{"formula": "AlIn3PAs2Sb", "sg": "Amm2", "xc": "DFT-r2SCAN", "average volume per atom [Å³/atom]": 22.6}
{"formula": "GdGaO3 (gadolinium gallium oxide)", "sg": "R3c, #161", "xc": "MACE-MPA-0+D3(BJ) (machine-learned potential)", "B0 [GPa]": 141}
{"formula": "Sb2Te3", "sg": "Pnma, #62", "case": "ultrathin sheet, 1 layer", "xc": "optB86b-vdW", "E_vac − E_VBM [eV]": 4.92}
{"formula": "InGaAlN3 (indium gallium aluminum nitride)", "sg": "Cm, #8", "case": "(010) surface, 14.7 Å film", "xc": "DFT (LDA)", "E_vac − E_VBM [eV]": 5.51}